formula & symmetry & system & functional & remark & result \\
\hline
LaYAl2O6 & I-42m & (001) in-plane biaxial strain of +1.6%, no out-of-plane cell relaxation & GGA-PBEsol & doubtful & directionally averaged hole effective mass (harmonic mean) 1.145 mₑ \\
Hf3MoN4 & Pmn21 & - & DFT-LDA & - & lattice parameter a 5.693 Å; b-axis lattice constant 5.970 Å; c 5.156 Å; crystallographic density Dx 13.03 g/cc; mean nearest-neighbor separation 2.209 Å; shortest center-to-vertex distance in the Mo coordination polyhedron 2.199 Å \\
In2SeS & P3m1 & - & PET-OMAD-S+D3(BJ) (machine-learned potential) & - & frequency of the lowest Γ-point optical mode (negative values denote imaginary frequencies) 25.97 cm^-1 \\
Ge4S2SeTe & I-4m2 & external pressure of 4 GPa & MACE-MPA-0 (machine-learned potential) & - & volume per atom 21.4 Å^3/atom \\
LiCu3Al4O8 & C2 & under biaxial strain of -1.5% in the (010) plane & GGA-PBEsol & doubtful & directionally averaged hole effective mass (harmonic mean) 5.812 mₑ \\
Ga4AlP5 & I-4 & - & MACE-MPA-0 (machine-learned potential) & without LO-TO splitting & highest-frequency Γ mode without LO–TO splitting 414 cm^-1 \\
Li6Cr2MnF18 & P-3m1 & - & PBE+U & - & magnetic moment 0.26 μ_B/atom \\
In4Sn & C2/m & under biaxial strain of +0.75% in the (001) plane & GGA-PBE & - & volume per atom 27.5 Å^3/atom \\
Hf2As2S & P-3m1 & - & GGA-PBE & doubtful & relative permittivity εr (electronic contribution, averaged over directions) 20.20; orientationally averaged refractive index in the long-wavelength limit 4.494 \\
Mn2NiSSe2 & P3m1 & - & GGA-PBE & - & density of states within about 0.2 eV of the Fermi energy 0.428 states/eV per atom; spin polarisation near the Fermi level 30.87 %; maximum local spin moment 3.841 μB \\
GaHg & P213 & - & PET-OMAD-S (machine-learned potential) & - & volume per atom 21.4 Å^3/atom \\
Pd2CrNiO4 & P2/m & - & optB88-vdW & doubtful: it includes the strain energy of another functional's geometry & formation energy per atom -1.27 eV/atom \\
Co2InSb & P21 & [001] axis strained uniaxially by -0.75% & r2SCAN meta-GGA & - & volume per atom 15.3 Å^3/atom \\
Sn3HfO8 & P2/m & - & GGA-PBE & - & mean distance d_avg of the 6 nearest atoms from the Hf site 2.092 Å \\
SnZnO2 & P4mm & - & DFT-LDA & without LO-TO splitting & highest-frequency Γ mode without LO–TO splitting 552 cm^-1 \\
Sc3LaB & Pm-3m & on the lattice of Sc3LaN & rSCAN & - & density of states within about 0.2 eV of the Fermi energy 1.277 states/eV per atom \\
In2GaAlP4 & I-4 & - & GGA-PBEsol & - & lattice parameter a 5.669 Å; c 11.27 Å; crystallographic density Dx 4.128 g/cc; mean nearest-neighbor separation 2.408 Å; shortest center-to-vertex distance in the Ga coordination polyhedron 2.363 Å; maximum distance from Ga to its first-shell neighbors 2.363 Å \\
ScSbSe2Te & R3m & - & DFT-LDA & - & calculated lowest direct band-gap energy E_dir 1.119 eV \\
CdZnSSe & P3m1 & - & GGA-PBEsol & - & lattice parameter a 4.015 Å; c 6.729 Å; crystallographic density Dx 5.105 g/cc; mean nearest-neighbor separation 2.441 Å; shortest center-to-vertex distance in the Cd coordination polyhedron 2.511 Å; maximum distance from Cd to its first-shell neighbors 2.578 Å \\
Cd5HgS3Se3 & Cm & - & GGA-PBEsol & - & calculated energy gap 0.42 eV \\
Ta2O5 & C2/m & under biaxial strain of +2% in the (100) plane & PET-OMat-S (machine-learned potential) & - & strain-induced change in total energy 6.284 meV per atom; average of the two in-plane principal stresses (tension taken as positive) 2.609 GPa \\
TiCoAl4 & R-3m & - & TPSS & - & density of states within about 0.2 eV of the Fermi energy 0.795 states/eV per atom \\
SnGeBi4Te8 & - & two-dimensional crystal, uniaxial ΔL/L0 = +1.5% along the in-plane direction orthogonal to a shortest lattice vector & PET-MAD-S 1.6 (machine-learned potential) & - & strain-induced change in total energy 1.098 meV per atom; in-plane uniaxial stress (+ tensile, − compressive) 0.922 N/m \\
Zr5C2N3 & C2/m & - & r2SCAN meta-GGA & - & volume per atom 12.5 Å^3/atom \\
CoNiBr4 & - & two-dimensional crystal & HSE06 hybrid DFT & - & magnetic moment 0.83 μ_B/atom \\
CuCl & - & two-dimensional crystal & GGA-PBE & - & calculated lowest direct band-gap energy E_dir 1.348 eV \\
NaMgAs & P4/nmm & -1.5% biaxial strain in the (001) plane & PBE0 & - & calculated energy gap 2.49 eV \\
GaAlB2N4 & Amm2 & [100] axis strained uniaxially by +2% & vdW-DF-cx & - & directionally averaged hole effective mass (harmonic mean) 0.677 mₑ; strain-induced change in total energy 4.780 meV per atom; stress along the uniaxial loading direction (positive for tension) 8.968 GPa \\
HfSnO4 & Cmmm & - & DFT-LDA & - & calculated energy gap 2.43 eV \\
MgP2SnS6 & - & two-dimensional crystal, in-plane εxx = εyy = -0.8% & HSE06@PBE & - & calculated energy gap 2.59 eV \\
SnSi4C5 & I-4m2 & +0.75% biaxial strain in the (001) plane & GGA-PBE & - & frequency of the lowest Γ-point optical mode (negative values denote imaginary frequencies) 141.1 cm^-1 \\
LaLi2GaO4 & C2/m & external pressure of 10 GPa & PET-OMat-S (machine-learned potential) & - & volume per atom 11.7 Å^3/atom \\